- HfTaAg (P4/nmm), (101) surface, 12.8 Å film: r²SCAN surface energy 2.11 J/m²
- VS$_{2}$N$_{3}$Br$_{2}$ (P$\bar{1}$, triclinic), neutral N vacancy (site 1 of 3), supercell size: 32 atoms: DD-r2SCANH (remark: doubtful: the cells may be in different spin or electronic states, so their differences needn't come from the stated change) computed widest DOS gap near the Fermi level E$_{F}$ 1.996 eV, computed gap between the highest occupied and lowest unoccupied levels 1.996 eV